Crystal, Case, Method, Remark, Result
a regular Si-O bond near the interface of amorphous Al2O3 on amorphous SiO2, "0.4 Å into the amorphous Al2O3 from interface 1, total charge 0, reaction: among the atoms of Si-O + a free H atom, a step that breaks Al-O, Al-O and Al-O and forms Al-O and O-H", HISS, one path at one site in one model; a more direct path may be much lower; not checked against measurements, forward reaction barrier 1.99 eV; activation energy of the reverse reaction 0.89 eV
"a Si dangling bond (backed by one Ge, one O and one Si) near the interface of SiO2 on Si0.5Ge0.5(001) strained to Si", "0.7 Å into the Si0.5Ge0.5 from interface 2, total charge 0, reaction: Si-H + H′2 → Si-H′ + HH′", RPBE, one path at one site in one model; the reactants have a lower arrangement; the same calculation in HSE06 missed its lab check, forward reaction barrier 1.48 eV